Simulation summary

Within r2SCAN, OsHfBa2O6 (Fm-3m) is found to have an incompressibility of 185 GPa.